DFT results

At the PET-OMAD-S (machine-learned potential) level, the (110) surface of LiTlSe<sub>2</sub> [I-42d] (6.3 Å thick film) shows an E<sub>surf</sub> of 0.36 J/m². At the r²SCAN+D3(BJ)-ATM level, the (001) surface of RuGa2 [Fddd] (8.7 Å film) shows an E<sub>surf</sub> of 2.02 J/m². At the HISS level, the (11-20) surface of Mg2Cd3Se3Te2 [R3m] (6.6 Å film) (remark: doubtful: it includes the strain energy of another functional's geometry) shows an E<sub>surf</sub> of 0.37 J/m². According to r²SCAN+D4, the (11-20) surface of Mg<sub>2</sub>BiN [R-3m] (9.9 Å thick film) (remark: doubtful: it includes the strain energy of another functional's geometry) has an E<sub>surf</sub> of 1.20 J/m². At the MACE-MPA-0 (machine-learned potential) level, the (010) surface of TiRh [Cmcm] (9.3 Å thick film) shows an E<sub>surf</sub> of 1.59 J/m². According to HSE06 hybrid DFT, the (010) surface of Y<sub>2</sub>ScN<sub>3</sub> [Immm] (9.5 Å thick film) has an E<sub>surf</sub> of 1.07 J/m². According to PET-OMat-S (machine-learned potential), the (100) surface of Ir<sub>5</sub>Co<sub>4</sub> [I4/mmm] (7.8 Å thick film) (remark: not the ground state) has an E<sub>surf</sub> of 2.65 J/m². According to SevenNet-0 (machine-learned potential), the (100) surface of Ba<sub>2</sub>Au<sub>2</sub>Sn [Immm] (7.1 Å thick film) has an E<sub>surf</sub> of 0.37 J/m². According to PET-OMAD-S (machine-learned potential), the (010) surface of Pd<sub>5</sub>Sn<sub>2</sub> [Ibam] (12.5 Å thick film) has an E<sub>surf</sub> of 1.52 J/m². At the PET-OMAD-S (machine-learned potential) level, the (110) surface of MgZnS<sub>2</sub> [I-42d] (3.9 Å thick film) shows an E<sub>surf</sub> of 0.47 J/m². At the r2SCAN meta-GGA level, the (110) surface of TiVMoPt [F-43m] (4.3 Å film) shows an E<sub>surf</sub> of 2.31 J/m². According to r2SCAN meta-GGA, the (100) surface of Pd<sub>3</sub>In<sub>2</sub>Sb [Cmcm] (12.2 Å thick film) has an E<sub>surf</sub> of 1.07 J/m². According to HSE12, the (11-20) surface of HfTi<sub>3</sub>C<sub>2</sub>N<sub>2</sub> [R3m] (6.1 Å thick film) (remark: doubtful: it includes the strain energy of another functional's geometry) has an E<sub>surf</sub> of 3.40 J/m². According to HSE06 hybrid DFT, the (11-20) surface of MgCd<sub>2</sub>Zn<sub>2</sub>Se<sub>5</sub> [R3m] (4.1 Å thick film) has an E<sub>surf</sub> of 0.27 J/m². At the HSE06 hybrid DFT level, the (111) surface of Mg6Bi2N [Fm-3m] (5.2 Å film) (remark: doubtful: it includes the strain energy of another functional's geometry) shows an E<sub>surf</sub> of 0.60 J/m². At the TM level, the (101) surface of FePt<sub>5</sub> [P4/mmm] (8.0 Å thick film) (remark: doubtful: it includes the strain energy of another functional's geometry) shows an E<sub>surf</sub> of 2.45 J/m². According to N12, the (110) surface of Y5Ir4In [P4/mmm] (4.7 Å film) (remark: doubtful: it includes the strain energy of another functional's geometry) has an E<sub>surf</sub> of 1.22 J/m². At the HSE06 hybrid DFT level, the (110) surface of ScZrZn<sub>2</sub> [P4/mmm] (4.6 Å thick film) (remark: doubtful: it includes the strain energy of another functional's geometry) shows an E<sub>surf</sub> of 1.67 J/m². According to PET-MAD-S 1.6 (machine-learned potential), the (100) surface of LiO<sub>3</sub> [Imm2] (5.4 Å thick film) has an E<sub>surf</sub> of 0.28 J/m². According to GGA-PBEsol, the (110) surface of Mg<sub>5</sub>IrPd<sub>4</sub> [P4/mmm] (9.0 Å thick film) has an E<sub>surf</sub> of 1.43 J/m². At the MS1 level, the (110) surface of double perovskite Ba<sub>2</sub>HoTaO<sub>6</sub> (5.9 Å thick film) (remark: doubtful: it includes the strain energy of another functional's geometry) shows an E<sub>surf</sub> of 1.17 J/m². According to HISS, the (0001) surface of YLuO<sub>3</sub> [R-3] (9.9 Å thick film) (remark: doubtful: it includes the strain energy of another functional's geometry) has an E<sub>surf</sub> of 1.63 J/m². According to MACE-MPA-0 (machine-learned potential), the (110) surface of Co<sub>3</sub>CuAl<sub>4</sub> [P2/m] (11.5 Å thick film) has an E<sub>surf</sub> of 1.79 J/m². At the mBEEF level, the (100) SnHgTl<sub>2</sub>Te<sub>4</sub> surface [I-42m] (thickness t = 4.2 Å) (remark: doubtful: it includes the strain energy of another functional's geometry) shows an E<sub>surf</sub> of 0.14 J/m².